Simulation summary

crystal; symmetry; case; theory; result
TaSiC₂ (112̄0) surface; R3m, #160; 6.4 Å slab; DFT-r2SCAN; conduction band minimum below the vacuum level 4.04 eV
MgCdZn2O4; Amm2; (010) surface, 4.0 Å film; PET-MAD-S 1.6 (machine-learned potential); surface energy per unit area 2.91 J/m²